* bare GaSb(110), etch step *GaBr + HBr(g) → *GaBr-Br + H (on 1 Sb), where Br is shared with Ga (HBr splitting its H-Br bond; once the site has reacted with 1 HBr), 1.58 nm² cell: r²SCAN+rVV10 (remark: its k-points omit Γ, so the gap may be too wide) vacuum-aligned HOMO level of the starting slab -5.32 eV, vacuum-aligned LUMO level of the starting slab -4.01 eV
* H-covered 4H-SiC(11-20), neutral Ga atom on Si's site, 1.07 nm² cell: r²SCAN+rVV10 (remark: its k-points omit Γ, so the gap may be too wide) E$_{HOMO}$ of the slab with Ga in the top atomic layer, referenced to the vacuum level -5.55 eV, LUMO of the slab with Ga in the top atomic layer vs. vacuum -5.19 eV, energy of the highest occupied slab level, Ga in the second atomic layer, vacuum-referenced -5.54 eV, E$_{LUMO}$ of the slab with Ga in the second atomic layer, referenced to the vacuum level -5.38 eV
* hydroxylated monoclinic HfO2(-111), with 2.3 terminal OH and 2.3 bridging OH per nm², reaction O-H* + O-Si(SiCl3)Cl2* → (O)2Si(SiCl3)Cl* + HCl (later ligand exchange; following O-H* + Si2Cl6 → O-Si(SiCl3)Cl2* + HCl; the grafted Si is bonded to one OH of the surface; SiCl3 = trichlorosilyl), 1.31 nm² cell: r²SCAN+rVV10 (remark: a surface group had already gained or lost an atom, unlike in the equation; the starting fragment isn't quite the equation's) vacuum-referenced highest occupied level of the unreacted slab -7.11 eV, E$_{LUMO}$ − E$_{vac}$ of the slab before reaction -2.56 eV, highest occupied orbital energy E$_{HOMO}$ of the reacted slab (vacuum level at zero, any gaseous product desorbed) -7.26 eV, slab LUMO energy relative to vacuum after the reaction step (any gaseous product removed) -2.74 eV
* hydrogen-covered Al$_{0.5}$Ga$_{0.5}$N(0001), reaction H* + H* → H2(g) (recombinative desorption) at two neighbouring top atoms (Ga-H and Ga-H), H on three top atoms in four, 1.02 nm² cell: r²SCAN+rVV10 (remark: its k-points omit Γ, so the gap may be too wide; one random arrangement of the alloy) vacuum-referenced highest occupied level of the unreacted slab -7.69 eV, E$_{LUMO}$ − E$_{vac}$ of the slab before reaction -4.09 eV, highest occupied orbital energy E$_{HOMO}$ of the reacted slab (vacuum level at zero, any gaseous product desorbed) -5.71 eV
* Si(100)-(2×1):Cl with one Cl per dimer atom, etch step (*Si)2(*SiCl)SiCl + Cl2(g) → (*Si)2SiCl2 + *SiCl2 (Cl2 breaking the Si-Si dimer bond; biaxially strained by -2%), 1.14 nm² cell: r²SCAN+rVV10 (remark: its k-points omit Γ, so the gap may be too wide) vacuum-aligned HOMO level of the starting slab -6.03 eV, vacuum-aligned LUMO level of the starting slab -4.59 eV, top of the slab's occupied states relative to vacuum at the end of the step, with any evolved gas removed -5.99 eV, lowest unoccupied energy level of the slab relative to vacuum after the reaction step and removal of any gaseous product -4.56 eV
* a-SiO$_2$ (4.1 F/nm²), etch step (*O)SiF3 + *Si-F → *O-*Si + SiF4(g) (SiF4 leaving, with a neighbour's F; once the site has reacted with 2 HF), at the Si that starts bonded to F at 1.56, F at 1.57, F at 1.57 and O at 1.60 Å, whose 1.60 Å bond breaks, 1.45 nm² cell: r²SCAN+rVV10 (remark: one edge is a state of the slab's back; one patch of a glass that a learned potential made; one site of one small amorphous model; the surface is metastable, as it has a lower form) vacuum-aligned HOMO level of the starting slab -8.70 eV, vacuum-aligned LUMO level of the starting slab -2.14 eV, top of the slab's occupied states relative to vacuum at the end of the step, with any evolved gas removed -8.64 eV
* β-Si3N4(0001) with 6.0 NH2 and 6.0 NH per nm², reaction N-Ta(NH2)(NMe2)3* + NH3 → N-Ta(NH2)2(NMe2)2* + HNMe2 (co-reactant's ligand exchange; following N-H* + Ta(NMe2)5 → N-Ta(NMe2)4* + HNMe2 and then N-Ta(NMe2)4* + NH3 → N-Ta(NH2)(NMe2)3* + HNMe2; the grafted Ta is bonded to one NH of the surface), 1.50 nm² cell: r²SCAN+rVV10 vacuum-referenced highest occupied level of the unreacted slab -4.34 eV, E$_{LUMO}$ − E$_{vac}$ of the slab before reaction -1.00 eV, outward dipole moment of the cell at the transition state relative to the unreacted surface -0.09 e Å
* AlN(10-10), with one NH2 on each top Al and one H on each top N, reaction N-AlCl2* + NH2 → N-AlCl(NH2)* + Cl (ligand's substitution by a radical; following N-H* + AlCl3 → N-AlCl2* + HCl; the grafted Al is bonded to one N and two NH2 of the surface), 0.93 nm² cell: r²SCAN+rVV10 highest occupied orbital energy E$_{HOMO}$ of the reacted slab (vacuum level at zero, any gaseous product desorbed) -5.70 eV, slab LUMO energy relative to vacuum after the reaction step (any gaseous product removed) -1.65 eV, post-step minus pre-step surface dipole moment per cell (outward positive, any released gas excluded) 0.26 e Å
* hydrogen-covered AlN(000$\bar{1}$), neutral Sb atom on N's site, H on three top atoms in four, 1.00 nm² cell: r²SCAN+rVV10 (remark: includes a rearrangement of the surface; its k-points omit Γ, so the gap may be too wide) highest occupied level of the slab (with Sb in the top atomic layer (a covered site), relative to vacuum) -4.17 eV, lowest unoccupied level of the slab (with Sb in the top atomic layer (a covered site), relative to vacuum) -1.32 eV, highest occupied level of the slab (with Sb in the top atomic layer (a threefold site), relative to vacuum) -4.49 eV, lowest unoccupied level of the slab (with Sb in the top atomic layer (a threefold site), relative to vacuum) -1.12 eV
* (110) surface of GaP, otherwise clean, reaction C2H5* + H* → C2H6(g) (recombinative desorption) at two bonded surface atoms (Ga-C2H5 and P-H), 1.25 nm² cell: r²SCAN+rVV10 (remark: its k-points omit Γ, so the gap may be too wide) vacuum-referenced highest occupied level of the unreacted slab -5.57 eV, E$_{LUMO}$ − E$_{vac}$ of the slab before reaction -3.68 eV, highest occupied orbital energy E$_{HOMO}$ of the reacted slab (vacuum level at zero, any gaseous product desorbed) -5.79 eV
* hydroxylated α-Al2O3(0001), with 15.3 bridging OH per nm², reaction O-H* + Zr(OMe)4 → O-Zr(OMe)3* + MeOH (first ligand exchange), 1.37 nm² cell: r²SCAN+rVV10 vacuum-referenced highest occupied level of the unreacted slab -5.57 eV, E$_{LUMO}$ − E$_{vac}$ of the slab before reaction -0.60 eV, outward dipole moment of the cell at the transition state relative to the unreacted surface -0.72 e Å